Ga2B2P3Sb (P3m1) by HSE -> density of states within about 0.4 eV of the Fermi level 0.157 states/eV per atom
In4TeS (No. 38) by GGA-PBEsol -> density of states within about 0.4 eV of the Fermi level 0.361 states/eV per atom
Nb-Mo-W compound Nb2Mo5W5 (No. 10), 1/1 superlattice by GGA-PBEsol -> density of states within about 0.4 eV of the Fermi level 0.493 states/eV per atom, shear modulus (Hill average) 131.3 GPa, Young's modulus (Hill average) 341.0 GPa, Poisson's ratio (Hill average) 0.299, longitudinal speed of sound in a polycrystal 5.737 km/s, transverse speed of sound in a polycrystal 3.073 km/s
Pd-Rh-Al compound PdRhAl4 (No. 123), 1/1 superlattice by WC -> density of states within about 0.4 eV of the Fermi level 0.448 states/eV per atom
SrLaCo (Cmcm) by BEEF-vdW -> density of states within about 0.4 eV of the Fermi level 1.405 states/eV per atom
NdPt2SiGe (No. 107), 1/1 superlattice by GGA-PBEsol -> density of states within about 0.4 eV of the Fermi level 1.729 states/eV per atom, spin polarisation near the Fermi level 59.49 %, largest spin moment on one atom 3.035 μB
Ag2ZnCdInGa (Pm), 2 + 2 superlattice by DFT-LDA (remark: doubtful: the cells may differ in a second way, such as a distortion that only some of them made, so their differences needn't come from the stated change) -> density of states within about 0.4 eV of the Fermi level 0.259 states/eV per atom
Mo-Ir-Co compound MoIrCo2 (No. 40) by r²SCAN -> density of states within about 0.4 eV of the Fermi level 0.659 states/eV per atom, spin polarisation near the Fermi level -2.17 %, largest spin moment on one atom 1.231 μB
TaNbS4 (P-6m2), 1 + 1 superlattice by rSCAN -> density of states within about 0.4 eV of the Fermi level 0.653 states/eV per atom
Ti3Ge (titanium germanide) (No. 63) by HSE -> density of states within about 0.4 eV of the Fermi level 0.563 states/eV per atom
PdNi3Ge2 (palladium nickel germanide) (No. 99) by r²SCAN -> density of states within about 0.4 eV of the Fermi level 0.258 states/eV per atom
Mg-Co-Pt-In compound MgCoPtIn (No. 123), 1/1 superlattice by TM -> density of states within about 0.4 eV of the Fermi level 0.546 states/eV per atom
Zr2Al (Cmcm) by GGA-PBEsol -> density of states within about 0.4 eV of the Fermi level 0.893 states/eV per atom
Cu3Ru3Ir2 (P-6m2), 1 + 1 superlattice by OFR2 -> density of states within about 0.4 eV of the Fermi level 1.225 states/eV per atom
IrO2 (iridium oxide) (No. 205) by revTPSS -> density of states within about 0.4 eV of the Fermi level 0.622 states/eV per atom
Mn4BC (No. 57), 2/2 superlattice by r²SCAN -> density of states within about 0.4 eV of the Fermi level 1.087 states/eV per atom